With r²SCAN+rVV10, we obtain for monoclinic Fr2AmCl8 [C2/m] a shortest Cl–Cl bond length of 2.05 Å, a shortest Am–Cl distance of 2.56 Å and a shortest Fr–Cl distance of 3.59 Å.